r2SCAN predicts that an O atom (bonded to 2 In, 1 Ga and 1 Zn; 3.33 Å from the defect) at interstitial H (charge -1; as H on metal; nearest metals Zn at 1.6 Å, Zn at 1.8 Å, In at 2.7 Å, In at 2.7 Å and Zn at 3.2 Å) in amorphous InGaZnO4 (remark: not checked against measurements; a learned potential made the glass; usually not the lowest form at this charge; includes a lasting rearrangement of the glass; without the cell's charged background, about 0.2 eV higher per unit of positive charge; with the core hole its sign may differ) has an initial-state O 1s core-level binding energy shift relative to the O average in the defect-free film of 0.21 eV and an initial-state O 1s core-level binding energy shift relative to the same atom in the defect-free structure of 0.00 eV.